First-principles data

- orthorhombic Bi2MgSr2 [No. 36]: r²SCAN+rVV10 density 5.82 g/cm³, energy above competing phases -34 meV/atom, cohesive energy 3.12 eV/atom
- orthorhombic Al4Tb [No. 74]: r2SCAN meta-GGA density 4.70 g/cm³, energy above competing phases 13 meV/atom, states at Fermi level 0.25 per eV per atom [measured: Al4Tb (phase not stated): density = 4.661 g/cm³ (X-ray density)]
- Ta2Ni3Si [P63/mmc]: r2SCAN meta-GGA density 12.21 g/cm³, energy above competing phases 19 meV/atom, cohesive energy 6.26 eV/atom, states at Fermi level 0.58 per eV per atom
- rhombohedral ordered Sr0.5Ca0.5O [No. 166]: r2SCAN meta-GGA density 4.30 g/cm³, energy above competing phases 28 meV/atom, cohesive energy 5.46 eV/atom
- trigonal CdMg2O3 [No. 164]: r²SCAN+rVV10 density 5.53 g/cm³, energy above competing phases 53 meV/atom, cohesive energy 4.65 eV/atom
- tetragonal BiSnIn2 [No. 99]: r²SCAN+rVV10 density 8.36 g/cm³, energy above competing phases 122 meV/atom, cohesive energy 2.72 eV/atom, states at Fermi level 0.51 per eV per atom
- orthorhombic Al9Rh3Y2 [No. 63]: r2SCAN meta-GGA density 5.23 g/cm³, energy above competing phases -101 meV/atom, cohesive energy 4.96 eV/atom, states at Fermi level 0.33 per eV per atom
- monoclinic WSr3O6 [No. 14]: r2SCAN meta-GGA density 6.11 g/cm³, energy above competing phases 6 meV/atom, cohesive energy 6.03 eV/atom
- tetragonal GaMnNi2 [No. 139]: r2SCAN meta-GGA density 8.38 g/cm³, energy above competing phases -38 meV/atom, cohesive energy 4.23 eV/atom, states at Fermi level 0.35 per eV per atom [measured: GaMnNi2 (L21, Fm-3m): density = 8.13 g/cm³ (powder, X-ray density from cell 5.825 A, X-ray diffraction)]
- KCaAsO4 [R-3]: r²SCAN+rVV10 density 2.98 g/cm³, energy above competing phases 30 meV/atom, cohesive energy 4.81 eV/atom
- orthorhombic Sn3ZnBa2 [No. 69]: r2SCAN meta-GGA density 5.74 g/cm³, energy above competing phases 27 meV/atom, cohesive energy 3.20 eV/atom, states at Fermi level 0.45 per eV per atom
- orthorhombic Ag5Ba6 [No. 71]: revTPSS density 5.76 g/cm³, states at Fermi level 0.99 per eV per atom
- Ag8Hg16In7ZrSe32 [P1]: r²SCAN+rVV10 density 6.87 g/cm³, energy above competing phases 54 meV/atom, cohesive energy 2.68 eV/atom, states at Fermi level 0.05 per eV per atom
- tetragonal AuPt2H2 [No. 139]: r2SCAN meta-GGA density 17.67 g/cm³, energy above competing phases 118 meV/atom, cohesive energy 3.77 eV/atom, states at Fermi level 0.18 per eV per atom
- Ta2Mo3Si [P63/mmc]: r²SCAN+rVV10 density 11.65 g/cm³, energy above competing phases 151 meV/atom, cohesive energy 6.81 eV/atom, states at Fermi level 0.40 per eV per atom
- orthorhombic BeCdS2 [No. 33]: r²SCAN+rVV10 density 4.07 g/cm³, energy above competing phases 24 meV/atom, cohesive energy 3.82 eV/atom
- triclinic ZrBiO4 [No. 2]: r2SCAN meta-GGA density 7.60 g/cm³, energy above competing phases 44 meV/atom, cohesive energy 5.60 eV/atom
- hexagonal BiBa3N [No. 194]: r2SCAN meta-GGA density 6.13 g/cm³, energy above competing phases -136 meV/atom, cohesive energy 3.67 eV/atom
- monoclinic PdTa11Si24 [No. 5]: r2SCAN meta-GGA density 8.90 g/cm³, energy above competing phases 50 meV/atom, cohesive energy 6.06 eV/atom, states at Fermi level 0.24 per eV per atom
- monoclinic WCaO4 [No. 13]: r²SCAN+U density 6.24 g/cm³, energy above competing phases 26 meV/atom [measured: WCaO4 (I41/a): density = 6060 kg/m³]
- monoclinic NbIrSr2O6 [No. 12]: r2SCAN meta-GGA density 7.32 g/cm³, energy above competing phases 4 meV/atom, cohesive energy 6.02 eV/atom
- trigonal IrIn36Te18Se17 [No. 156]: r²SCAN+rVV10 density 5.83 g/cm³, energy above competing phases 51 meV/atom, cohesive energy 3.18 eV/atom, states at Fermi level 0.09 per eV per atom
- monoclinic Mn15CdO4F24 [No. 8]: r²SCAN+U density 4.52 g/cm³, energy above competing phases 6 meV/atom
- cubic BeTe [No. 216]: r²SCAN+rVV10 density 5.03 g/cm³, energy above competing phases -460 meV/atom, cohesive energy 3.64 eV/atom [measured: density = 5.09 g/cm³ (zincblende, calculated (X-ray) density), cohesive energy = 661 kJ/mol (heats of formation)]